First-principles data

Ti5PtB8 (P-6m2, #187)
functional: DFT-r2SCAN
magnetic moment: 0.00 μB per atom

Bi2NiO6 (P-31m, #162)
functional: r2SCAN+U
volume: 12.6 Å3/atom

Hf9C8O2(0001) surface (R-3m, #166)
functional: DFT-PBEsol
surface energy σ: 0.13 J m⁻²

Mn2GeO6 (Cmmm), (100) surface
functional: PET-MAD, on structures that it relaxed and DFT didn't
remark: on (100), with the saddle 0.80 eV below the gas
Ea(H2O(g) dissociative adsorption, MLIP//MLIP): 0.00 eV

ordered ThTe1.5Se0.5 (P21/m, #11)
functional: r2SCAN+rVV10
shear modulus: 32 GPa
E: 85 GPa

LaTa5O14 (Pmma, #51)
functional: DFT-HSE06
theoretical minimum direct energy gap: 4.35 eV
theoretical Eg (with SOC): 4.29 eV

Ga2O3 (Pnma, #62)
functional: DFT-r2SCAN
theoretical density: 5.94 g/cm^3
energy relative to the most stable decomposition products: -128 meV/atom
cohesion energy: 4.93 eV per atom
expt.: Ga2O3 (C2/m): cohesive energy 4.94 eV per atom (heats of formation); Ga2O3 (alpha, R-3c): density 6.44 g/cm³

Ga3SbS6 (R3, #146)
functional: r2SCAN+rVV10
formation enthalpy: -0.60 eV per atom

Pd7Al13 (Pm, #6)
functional: DFT-r2SCAN
theoretical density: 5.64 g/cm^3
energy relative to the most stable decomposition products: 23 meV/atom
cohesion energy: 4.46 eV per atom
density of states at the Fermi level: 0.20 per eV per atom

Cd4PtO6 (R-3c, #167)
functional: DFT-HSE06
theoretical minimum direct energy gap: 1.52 eV
theoretical Eg (with SOC): 1.25 eV

W2NiPt3(110) surface (Pmmn, #59)
functional: PET-MAD
non-dissociative H2O adsorption energy for structures optimised and evaluated with a machine-learning interatomic potential: -0.93 eV

Cd2Ga6S11 (C2)
functional: DFT-r2SCAN
theoretical energy band gap: 2.13 eV

Rb3Al2AsSe3 (Pnma, #62)
functional: G₀W₀@r2SCAN
theoretical G₀W₀ gap: 3.29 eV

ErY2CuO6 (C2/m, #12)
functional: DFT-r2SCAN
shear modulus: 65 GPa
E: 171 GPa

La2Ta2O7Br2 (C2/m, #12)
functional: DFT-r2SCAN
magnetic moment: 0.00 μB per atom

Ag15InAl16Te8S24 (P1)
functional: HSEsol
volume: 22.9 Å3/atom

RbMgBi (P4/nmm), neutral Mg vacancy
functional: DFT-r2SCAN
total magnetic moment difference (cell with one vacancy minus perfect cell): 0.00 μ_B

alpha-NiMoO4 (C2/m, #12)
functional: r2SCAN+U
remark: the magnetic order is undecided
magnetic moment: 0.33 μB per atom

Ti3Al2Si4 (Imm2)
functional: DFT-r2SCAN
shear modulus: 102 GPa
E: 242 GPa

Mn2FeCo5Sn2 (I4/mmm)
functional: DFT-r2SCAN
volume: 14.4 Å3/atom

Ag2Te3O8 (P21/c, #14)
functional: DFT-r2SCAN
formation enthalpy: -0.81 eV per atom

Ni3PtN (Pm-3m, #221)
functional: DFT-PBEsol
bulk modulus B: 262 GPa

Ni3(Se2O7)(SeO4)2 (Cmcm, #63)
functional: r2SCAN+U+rVV10
formation enthalpy: -0.87 eV per atom

MgZn2Be2Te5 (C2, #5)
functional: DFT-HSE06
theoretical energy band gap: 2.87 eV

ordered Cs0.5K0.5InF3 (P21/m, #11)
functional: r2SCAN+rVV10
bulk modulus B: 33 GPa

CuMn15Se15Br (Cm, #8)
functional: DFT-HSE06
theoretical energy band gap: 2.43 eV

HfTiMoO7 (P21/m)
functional: r2SCAN+rVV10
theoretical density: 6.22 g/cm^3
energy relative to the most stable decomposition products: 74 meV/atom
cohesion energy: 6.69 eV per atom

MgCr5S8 (I-4m2, #119)
functional: DFT-r2SCAN
shear modulus: 34 GPa
E: 90 GPa

Mg4VO5 (I4/m, #87)
functional: r2SCAN+U
magnetic moment: 0.00 μB per atom

Ba2Sr3BiCuTi5O18 (P3, #143)
functional: DFT-r2SCAN
remark: the magnetic order is undecided
maximum atomic magnetic moment μ_max: 1.02 μ_B
saturation magnetization: 0.06 T
energy of the lowest non-ferromagnetic order relative to the ferromagnetic state: 0.0 meV per magnetic atom

DyICl2 (C2/m, #12)
functional: r2SCAN+rVV10
volume: 34.1 Å3/atom

Ag (C2/m)
functional: r2SCAN+rVV10
theoretical density: 10.34 g/cm^3
energy relative to the most stable decomposition products: 50 meV/atom
cohesion energy: 3.12 eV per atom
density of states at the Fermi level: 0.25 per eV per atom
expt.: Ag (Fm-3m): cohesive energy 284.55 kJ/mol (atomisation enthalpy at 298 K); Ag (cubic close-packed, Fm-3m): density 10.5 g/cm³